Simulation summary

LDA run on polar orthorhombic (Pca21) Hf0.5Zr0.5O2 with Al on 6.25% of the cation sites and compensating vacancies on 1.56% of the O sites, (001) film at +1% biaxial strain, one quasi-random Hf15Zr15Al2O63 cell (remark: not checked against measurements) finished: lattice constant a = 5.230 Å, lattice constant b = 5.027 Å, lattice constant c = 4.972 Å